Calculated properties

At the DFT-PBEsol level, monoclinic Al2YBN4 in Pm shows an electron effective mass m* of 0.34 m₀. At the DFT-PBE level, B2Nb2SO7 in Cm shows an electron effective mass m* of 1.84 m₀. According to DFT-PBE, rhombohedral ordered In0.5GaAl0.5O3 in R3 ((0001)-plane biaxial strain: -1.2%) has an electron effective mass m* of 0.25 m₀. At the r²SCAN+D3(BJ) level, rhombohedral Hf3SSe5 in R3 ((0001)-plane biaxial strain: -1%) shows an electron effective mass m* of 0.47 m₀. At the DFT-PBE level, trigonal Mg2PCl in P3m1 shows an electron effective mass m* of 0.26 m₀. According to DFT (LDA), tetragonal ordered Cd0.5Zn0.5Se in P-4m2 ((001)-plane biaxial strain: +3%) has an electron effective mass m* of 0.05 m₀. According to DFT (r2SCAN), MgZnSn2O6 in R3 (at 2 GPa) has an electron effective mass m* of 0.27 m₀. According to DFT (r2SCAN), monoclinic ordered CdS0.25Se0.25Te0.5 in Pm has an electron effective mass m* of 0.11 m₀. According to WC, LiInSe2 in Pna21 has an electron effective mass m* of 0.21 m₀. According to DFT (r2SCAN), tetragonal HfBaO2S in P4/mmm has an electron effective mass m* of 0.40 m₀. At the DFT (r2SCAN) level, rhombohedral scandia (Sc2O3) in R-3c shows an electron effective mass m* of 1.67 m₀. At the DFT-PBEsol level, monoclinic AlIn2BN4 in Cm shows an electron effective mass m* of 0.16 m₀. At the WC level, a 2D sheet of Sb2SeTe2 (+4.8% in-plane biaxial strain) (remark: doubtful: the gap is so narrow that the bands may be inverted) shows an electron effective mass m* of 0.09 m₀. According to r²SCAN+rVV10, monoclinic FeO4 in C2/c has an electron effective mass m* of 1.88 m₀. According to DFT-PBEsol, rhombohedral Zn2MgO3 in R3 has an electron effective mass m* of 0.22 m₀. According to DFT-PBE, chalcopyrite ZGP has an electron effective mass m* of 0.36 m₀. At the DFT (LDA) level, proustite silver thioarsenite (uniaxial strain ∥ [0001]: +3%) shows an electron effective mass m* of 0.45 m₀. According to DFT-PBEsol, Tl2AuCuO2 in C2/m has an electron effective mass m* of 0.44 m₀. According to rev-vdW-DF2, monoclinic potassium metasilicate (K2SiO3) in C2/c has an electron effective mass m* of 0.53 m₀. According to GLLB-SC, monoclinic silicon dioxide (SiO2) in C2/c (uniaxial strain ∥ [010]: -4.5%) has an electron effective mass m* of 0.57 m₀. Experiment gives SiO2 (amorphous) an electron mass of 0.5 m_e (film, tunnelling effective mass, thermally grown thin oxide, Fowler-Nordheim tunnelling). According to AM05, Ge2CO6 in C222 has an electron effective mass m* of 0.49 m₀. According to DFT (r2SCAN), tetragonal Zr2N2O in I4/mmm (remark: doubtful) has an electron effective mass m* of 0.37 m₀. According to rev-vdW-DF2, Ba2BiTaO6 in Pmm2 (on the lattice of Pb2BiTaO6) has an electron effective mass m* of 1.01 m₀. At the DFT (r2SCAN) level, cubic disodium tungstate (uniaxial strain ∥ [111]: -3%) (remark: doubtful) shows an electron effective mass m* of 4.90 m₀.